orthorhombic Ca2Co2NSi (Immm), -1.5% biaxial strain in the (010) plane; MS1; density of states within about 0.2 eV of the Fermi energy: 0.463 states/eV per atom
ZrNbSi2Bi2 (P4mm); PET-OMAD-S (machine-learned potential); V/N: 20.0 Å³/atom
monoclinic Ag2MgMnO4 (P2/m); MACE-MPA-0 (machine-learned potential); lowest zone-center optical phonon frequency (negative if imaginary): 84.28 cm^-1
orthorhombic Cu3Mo4 (Fmmm), +3.6% uniaxial strain along [001]; r²SCAN; length of lattice vector a: 3.275 Å; b-axis lattice constant: 3.948 Å; c: 30.51 Å; density: 9.672 g cm⁻³; mean NN distance: 2.565 Å; shortest Mo–neighbor distance in the first coordination shell: 2.565 Å
Nb6FeSb2 (P-62m), on the lattice of Zr6FeSb2; r²SCAN; mean NN distance: 2.801 Å; d_avg (Nb site to first-shell neighbours): 3.145 Å
tetragonal Au2Fe3 (P4/mmm), on the lattice of Fe3Ni2; LDA; total magnetic moment per atom: 1.01 μ_B/atom
MoTi2SSe5 (P3m1); HSE06 (remark: doubtful: it includes the strain energy of another functional's geometry); formation energy per atom: -1.01 eV/atom
α-GaAgO2 (R-3m); PBEsol; modulus of rigidity (Hill average): 49.61 GPa; Hill-averaged Young's modulus: 134.6 GPa; elastic constant C11: 244.2 GPa; elastic constant C12: 89.98 GPa; elastic constant C13: 83.98 GPa